Calculations on Co on Hf's site in monoclinic HfO2 [P21/c] (net spin 3 μB at charge +2 and 2 μB at charge +1, in a metastable form at charge +2) with HSE06 + one-dimensional multiphonon theory (remark: the same atoms are lower as another defect; the spin is unsure; the host also self-traps holes; from an extrapolated curve; such values missed their lab check badly, and real capture can be far faster) yield a direct multiphonon capture cross-section at 300 K (hole capture at charge +1) of 2.7e-19 cm², a direct multiphonon capture cross-section at 150 K (hole capture at charge +1) of 8.7e-22 cm², a direct multiphonon capture cross-section at 450 K (hole capture at charge +1) of 3.5e-18 cm², a direct multiphonon capture coefficient at 300 K (hole capture at charge +1) of 1.8e-12 cm³/s and an activation energy of the capture cross-section near 300 K (hole capture at charge +1) of 0.18 eV.
With DD-r2SCAN + one-dimensional multiphonon theory with HSE06 coupling, we obtain for interstitial W in wurtzite GaN [P63mc] (net spin 1 μB at charge +3 and 2 μB at charge +2, in a metastable form at charge +3) (remark: the carrier changes its orbital on the way; other routes probably dominate; depends on where the coupling is taken; such values missed their lab check badly, and real capture can be far faster) a direct multiphonon capture cross-section at 300 K (electron capture at charge +3) of 1.2e-23 cm².